Within r2SCAN+rVV10, As substituting for Si in La3FeAl3Si2 (P31m) (1 in 6) (remark: doubtful: it includes the strain energy of another functional's geometry) is found to have a substitution energy E<sub>sub</sub> of -1.44 eV.

NbWMo<sub>2</sub>Si<sub>2</sub>Ge<sub>6</sub> (Imm2, orthorhombic) was studied in revTPSS, where its calculated band gap equals 0.00 eV.

Within EAM (force field), Fe<sub>5</sub>Ni<sub>6</sub>Cu (Cmmm, orthorhombic) is found to have a V/N of 11.4 A^3/atom.

Substitutional chlorine on the boron site (ClB) (site 2 of 2) in β-MoB<sub>2</sub> (R-3m, rhombohedral) (1-in-16 replacement) was studied in PBEsol, where its substitution energy E<sub>sub</sub> equals 9.01 eV.